Within vdW-DF-C09, AuPd4 (space group I4/mmm) is found to have a density of states within about 0.2 eV of the Fermi level of 1.697 states/eV per atom.